{"compound": "α-cristobalite SiO2(101) surface with 4.9 single silanol groups/nm²", "system": "reaction O-H* + SiMe3(NHSiMe3) → O-SiMe2(NHSiMe3)* + CH4 (first ligand exchange), 1.63 nm² surface cell", "method": "rev-vdW-DF2//r2SCAN+rVV10", "remark": "r2SCAN+rVV10 missed its lab check on barriers", "activation energy from the adsorbed state [eV]": 1.74, "ETS relative to the separated reactants [eV]": 0.85, "reverse energy barrier from the product state before desorption [eV]": 3.08, "effective barrier with desorption included (largest climb from any state to a later one along the reaction path) [eV]": 1.74}
{"compound": "otherwise H-saturated Si(001)(2×1)", "system": "reaction GeCl4(g) → GeCl3* + Cl* (dissociative adsorption) at the two atoms of one dimer (bare Si and bare Si), surface cell area 2.36 nm²", "method": "RPBE//r2SCAN+rVV10", "remark": "r2SCAN+rVV10 missed its lab check on barriers", "activation energy from the adsorbed state [eV]": 0.23, "transition state energy with respect to the isolated reactants [eV]": 0.52, "Ea,rev [eV]": 2.68, "overall reaction barrier, maximum energy rise from any state to a subsequent state [eV]": 0.52}
{"compound": "non-crystalline Si3N4 with 4.3 surface NH2 and 4.3 surface NH per square nanometer", "system": "reaction N-H* + Hf(OtBu)4 → N-Hf(OtBu)3* + tBuOH (Hf(OtBu)4 = tetrakis(tert-butoxo)hafnium), 2.33 nm² surface unit cell", "method": "r2SCAN+rVV10", "remark": "this method missed its lab check on barriers; its edge-sharing tetrahedra may be unusually reactive; one patch of a glass that a learned potential made; the slab has a lower form", "activation barrier from the adsorbed state [eV]": 0.52, "TS energy relative to separated reactants [eV]": -0.98}
{"compound": "2×1-reconstructed Si0.5Ge0.5(100) surface, one Cl per dimer atom", "system": "etch step (*Si)SiCl3 + *Ge-Cl → *Si-*Ge + SiCl4(g), where the two that stay were already bonded before the step (SiCl4 leaving, with a neighbour's Cl; once the site has reacted with 2 HCl), surface unit cell of 1.22 nm²", "method": "HSE06-D3(BJ)//r2SCAN+rVV10", "remark": "r2SCAN+rVV10 missed its lab check on barriers; includes the strain of a crowded layer; one random arrangement of the alloy", "activation barrier [eV]": 1.32, "transition-state energy relative to the adsorbed products [eV]": 0.94}
{"compound": "bare (10-10) surface of AlN", "system": "etch step *NH + HCl(g) → Cl (on 1 Al) + *NH-H (HCl splitting its H-Cl bond; once the site has reacted with 1 HCl), 0.93 nm² supercell", "method": "HSE06-D3(BJ)//r2SCAN+rVV10", "remark": "not checked against measurements", "activation energy from the adsorbed state [eV]": 0.25, "barrier height relative to the separated reactants [eV]": -0.38, "Ea,rev [eV]": 1.99}
{"compound": "phosphosilicate glass with one P to eight Si (modelled as Si32P4O74)", "system": "reaction Si-O + H2O → Si-OH + H-O of one molecule with one Si-O bond, at the bond with the lowest transition state found", "method": "r2SCAN+rVV10", "remark": "barely checked against measurements; the glass is a bond-switching model; probably about 0.2 eV too low, to judge by coupled cluster on molecules", "reaction barrier measured from the molecule's most stable state beside the bond [eV]": 0.83}
{"compound": "amorphous HfO2 with 6.7 OH per 100 Å² of surface", "system": "reaction C6H11* + H2 → C6H12 + H* at a full inhibitor layer of 3-hexyne (bound by hexyne + H* → C6H11*; 2.5 per nm²), 1.19 nm² surface unit cell", "method": "rev-vdW-DF2//r2SCAN+rVV10", "remark": "r2SCAN+rVV10 missed its lab check on layers' densities and losses; a higher saddle may lie on the way; one patch of a glass that a learned potential made", "activation barrier from the adsorbed state [eV]": 2.90, "TS energy relative to separated reactants [eV]": 2.83}
{"compound": "OH-terminated α-Al2O3(0001) with a bridging-OH coverage of 15.3 per nm²", "system": "reaction O-H* + O-Hf(NEtMe)3* → (O)2Hf(NEtMe)2* + HNEtMe (later ligand exchange; following O-H* + Hf(NEtMe)4 → O-Hf(NEtMe)3* + HNEtMe; the grafted Hf is bonded to one O and two OH of the surface), surface cell area 1.37 nm²", "method": "RPBE//r2SCAN+rVV10", "remark": "r2SCAN+rVV10 missed its lab check on barriers", "activation barrier [eV]": 0.12, "energy barrier of the reverse surface reaction, from adsorbed products [eV]": 0.34, "overall reaction barrier, maximum energy rise from any state to a subsequent state, including product desorption [eV]": 0.12}